First-principles data

Compound, Space group, Method, Result, measured
Ga2NP, P-6m2, PBE+D3(BJ), density 3.900 g/cm³; mean distance to the nearest neighbour 2.094 Å; lattice constant a 3.627 Å; lattice constant c 6.892 Å; mean distance from the Ga site to its 3 nearest neighbours 2.094 Å, -
In6P5As, Cm, PBE, density 4.665 g/cm³; mean distance to the nearest neighbour 2.437 Å; lattice constant a 14.27 Å; lattice constant b 4.234 Å; lattice constant c 12.03 Å; β of the conventional cell 115.9 °, -
HfO6RuSr2, P4/mmm, PBEsol, density 7.137 g/cm³; mean distance to the nearest neighbour 2.149 Å; lattice constant a 5.657 Å; lattice constant c 4.005 Å; mean distance from the Hf site to its 6 nearest neighbours 2.024 Å, -
B2 NiTi, -, PBE, density 6.502 g/cm³; mean distance to the nearest neighbour 2.605 Å; lattice constant a 3.008 Å; mean distance from the Ni site to its 8 nearest neighbours 2.605 Å, "density 6.45 g/cm³ (austenite, typical value for wire), a = 3.01 Å (A2, probably ordered as B2 type)"